Calculations on AlAs4InMgSi (I-4, no. 82) (light: lamp, lifetime: 1, gap: HSE06, bands: semilocal) with a photovoltaic cell's simulation (drift-diffusion, with HSE06's gap and AMSET on r²SCAN's bands) yield a light-to-electricity conversion efficiency under the lamp of 23.2 %, an open-circuit photovoltage under lamp light of 0.93 V, a short-circuit photocurrent normalised to incident optical power from the lamp of 315 mA/W and a fill factor (FF) under the lamp of 79 %.

Calculations on Cd2MgTe4Zn (I-42m, no. 121) (light: lamp, lifetime: 1, gap: HSE06, bands: semilocal) with a photovoltaic cell's simulation (drift-diffusion, with HSE06's gap and AMSET on r²SCAN's bands) yield a light-to-electricity conversion efficiency under the lamp of 29.8 %, an open-circuit photovoltage under lamp light of 0.90 V, a short-circuit photocurrent normalised to incident optical power from the lamp of 420 mA/W and a fill factor (FF) under the lamp of 79 %.

With a photovoltaic cell's simulation (drift-diffusion from r²SCAN+rVV10 and HSE06, with an input set by hand), we obtain for HgSe5Zn4 (P2_1, no. 4) (light: lamp, lifetime: 1, gap: HSE06, bands: semilocal, electron mobility: 410, hole mobility: 23, shift: 0.12) (remark: with an input set by hand) a light-to-electricity conversion efficiency under the lamp of 24.9 %, an open-circuit photovoltage under lamp light of 0.98 V, a short-circuit photocurrent normalised to incident optical power from the lamp of 318 mA/W and a fill factor (FF) under the lamp of 80 %.

With a photovoltaic cell's simulation (drift-diffusion, with HSE06's gap and AMSET on r²SCAN's bands), we obtain for Cd3Hg2S4Se (I-4m2, no. 119) a light-to-electricity conversion efficiency under the lamp of 4.5 %, a fill factor (FF) under the lamp of 52 %, a short-circuit photocurrent normalised to incident optical power from the lamp of 400 mA/W and an open-circuit photovoltage under lamp light of 0.21 V.

With a photovoltaic cell's simulation (drift-diffusion, with HSE06's gap and AMSET on r²SCAN's bands), we obtain for TaOI2Cl (C2/m) (light: lamp, lifetime: 1, gap: HSE06, bands: semilocal) a light-to-electricity conversion efficiency under the lamp of 4.7 %, an open-circuit photovoltage under lamp light of 0.96 V, a short-circuit photocurrent normalised to incident optical power from the lamp of 68 mA/W and a fill factor (FF) under the lamp of 72 %.

With a photovoltaic cell's simulation (drift-diffusion, with G0W0's gap and AMSET on r²SCAN's bands), we obtain for In12P10S3 (R3, no. 146) (light: lamp, lifetime: 1, gap: G0W0, bands: semilocal) a light-to-electricity conversion efficiency under the lamp of 25.8 %, an open-circuit photovoltage under lamp light of 0.72 V, a short-circuit photocurrent normalised to incident optical power from the lamp of 472 mA/W and a fill factor (FF) under the lamp of 76 %.

Calculations on wurtzite-stannite Cu2CdGeS4 (Pmn21) (light: lamp, lifetime: 1, gap: HSE06, bands: semilocal) with a photovoltaic cell's simulation (drift-diffusion, with HSE06's gap and AMSET on r²SCAN's bands) yield a light-to-electricity conversion efficiency under the lamp of 27.3 %, an open-circuit photovoltage under lamp light of 0.76 V, a short-circuit photocurrent normalised to incident optical power from the lamp of 469 mA/W and a fill factor (FF) under the lamp of 77 %.